r²SCAN+rVV10 gives Cu2PdSiTe4 (I-42m) a ⟨q_Bader⟩(Cu) of 0.20 e, a ⟨q_Bader⟩(Pd) of -0.18 e, a ⟨q_Bader⟩(Si) of 0.72 e and a ⟨q_Bader⟩(Te) of -0.24 e.
DFT-r2SCAN predicts that tetragonal IrGe2 (I4/mcm) has a ⟨q_Bader⟩(Ir) of -0.82 e and a ⟨q_Bader⟩(Ge) of 0.41 e.